RPBE+D4 run on Co diffusion along the coincidence interface of Cu(111) with two sheets of graphene, surface cell ratio 12:13, relative rotation 16.1°, residual graphene strain -1.5% / -1.5% (remark: the same calculation in r2SCAN missed its lab check; an idealized interface; its electronic state is unsure; its dispersion energy is unsure) finished: segregation energy from its most stable site in bulk Cu (negative if bound) = 0.04 eV